C$_{13}$H$_7$Cl$_2$FO$_2$ in P2$_1$, monoclinic by r2SCAN+rVV10 → energy above hull (E$_{hull}$) 281 meV per atom, cohesion energy 5.27 eV per atom, density ρ 1.70 g/cm^3
Na3Y3HfSe8 in R-3m by r2SCAN+rVV10 → electron density-of-states effective mass 0.70 m₀, effective density of states in the conduction band at 300 K 1.5e+19 per cm³, energy separation to the next conduction band 0.12 eV, effective mass (holes) 0.70 m₀, valence-band density-of-states effective mass 1.6 m₀, N$_V$ (300 K) 5.1e+19 per cm³
Rb$_3$Y$_3$PuO$_8$ (rubidium yttrium plutonium oxide) in R-3m, rhombohedral by r2SCAN → Pu–O nearest-neighbor distance 2.24 Å, Y–O nearest-neighbor distance 2.30 Å, Rb–O nearest-neighbor distance 2.96 Å
KLaPuBr$_6$ (potassium lanthanum plutonium bromide) in P-31c, trigonal by r2SCAN+rVV10 → conduction-band effective mass 30.00 m₀
ordered SrMg$_{0.5}$Zn$_{1.5}$Al$_2$ in P-4m2, tetragonal by r2SCAN → bulk resistivity times mean free path along the axis where the product is largest 18.0 ×10⁻¹⁶ Ω m²
LaWO$_4$Cl in Pnma, orthorhombic by r2SCAN → avg. Bader vol. (La) 18.6 Å³, avg. Bader vol. (W) 10.1 Å³, avg. Bader vol. (O) 14.0 Å³, avg. Bader vol. (Cl) 27.5 Å³
NaY$_2$OsO$_6$ (sodium yttrium osmium oxide) in P2$_1$/c, monoclinic by r2SCAN → net magnetization 0.00 μ_B/atom
Ru$_4$Si$_3$ (ruthenium silicide) in Pnma, orthorhombic by r2SCAN (remark: metallic, and in good metals electrons carry most of the heat) → K/μ 2.20, longitudinal wave speed c$_L$ 6.67 km s⁻¹, transverse wave speed c$_T$ 3.55 km s⁻¹, average sound velocity 3.97 km s⁻¹, characteristic Debye temperature Θ 506 K, κ$_L$,min 1.4 W/(m·K)
Fe11Ga13O32 in P-1 by HSE06 → largest absolute integrated magnetization in any Fe atomic sphere 4.00 Bohr magnetons, largest absolute integrated magnetization in any O atomic sphere 0.12 Bohr magnetons
MnInTaO$_6$ (manganese indium tantalum oxide) in P4$_2$nm, tetragonal by r2SCAN+U → electron occupation of the 5d subshell per tantalum atom 2.3, centroid of the occupied Ta 5d PDOS (E$_{VBM}$ = 0) -4.08 eV, electron occupation of the 2p subshell per oxygen atom 4.9, centroid of the occupied O 2p PDOS (E$_{VBM}$ = 0) -2.81 eV
Tm2CuB4O10 in #14 by r2SCAN shifted to the HSE06 gap (remark: 4f levels left out) → E$_{onset}$ (direct absorption, α = 1/μm) 3.97 eV, calculated absorption onset relative to the band gap 0.11 eV, E$_{onset}$ (direct absorption, α = 10/μm) 5.04 eV, α at 589 nm (direct transitions only) 0.00 per μm, ideal PCE at 0.5 μm absorber thickness (direct transitions only) 0.0 %
Ac$_2$MgIrO$_6$ (actinium magnesium iridium oxide) in P2$_1$/c, monoclinic by r2SCAN → calculated VBM-to-CBM gap of the insulating spin channel 2.88 eV
intermetallic LaHf$_5$ in P-62m, hexagonal by r2SCAN → calculated VBM–CBM gap 0.00 eV
V2OF7 in Pc by r2SCAN+U+rVV10 → electron effective mass m$_e$* at 4° from the (001) normal 12 m₀, electron mass parallel to the b-axis 29 m₀, electron effective mass at 4° from the a axis 31 m₀
HfPt3Al in C2/m by r2SCAN → Pt–Al nearest-neighbor distance 2.59 Å, Hf–Pt nearest-neighbor distance 2.64 Å
intermetallic Y$_3$Au$_2$Zn in P4/mmm, tetragonal by r2SCAN → plasma energy 4.39 eV, √⟨v_F²⟩ 5.45 ×10⁵ m/s, ρλ 14.4 ×10⁻¹⁶ Ω m², minimum plasma frequency 4.13 eV, ω$_p$,max 4.51 eV, ρ × λ (best axis) 13.6 ×10⁻¹⁶ Ω m²
Mn2RhTe6 in P-31m by r2SCAN+rVV10 → magnitude of the spin contribution to the manganese magnetic moment in the presence of SOC 3.61 Bohr magnetons
NiCr$_3$(SO$_4$)$_6$ in R3, rhombohedral by r2SCAN+U → avg. Bader vol. (Ni) 8.6 Å³, avg. Bader vol. (Cr) 7.4 Å³, avg. Bader vol. (S) 3.4 Å³, avg. Bader vol. (O) 14.8 Å³
KYB$_{12}$ (potassium yttrium boride) in Fm-3m, cubic by r2SCAN → Y 4d PDOS at E$_F$ (states/eV/Y atom) 0.14, B 2p PDOS at E$_F$ (states/eV/B atom) 0.041
TiNbAlC (titanium niobium aluminum carbide) in P-3m1, trigonal by r2SCAN → electron occupation of the 3d subshell per titanium atom 2.8, occupied Ti 3d band centre relative to E$_F$ -2.19 eV, electron occupation of the 4d subshell per niobium atom 4.1, occupied Nb 4d band centre relative to E$_F$ -3.13 eV, electron occupation of the 3p subshell per aluminum atom 2.2, occupied Al 3p band centre relative to E$_F$ -2.73 eV
Sc6HfIn in P4/mmm by r2SCAN → mean atoms-in-molecules (AIM) charge on Sc 0.84 e, mean atoms-in-molecules (AIM) charge on Hf -2.72 e, mean atoms-in-molecules (AIM) charge on In -2.31 e
intermetallic Ag$_3$In$_2$Sn$_2$ in C2/m, monoclinic by r2SCAN → bulk resistivity times mean free path along the axis where the product is largest 17.7 ×10⁻¹⁶ Ω m²
SrB$_4$O$_6$F$_2$ in P-1, triclinic by r2SCAN → stiffness matrix element C$_{45}$ 0.0 GPa, stiffness matrix element C$_{46}$ 0.6 GPa, stiffness matrix element C$_{56}$ -1.5 GPa
KVOF$_4$ in P2$_1$/c, monoclinic by r2SCAN → mean atoms-in-molecules (AIM) charge on K 0.93 e, mean atoms-in-molecules (AIM) charge on V 2.45 e, mean atoms-in-molecules (AIM) charge on O -0.71 e, mean atoms-in-molecules (AIM) charge on F -0.67 e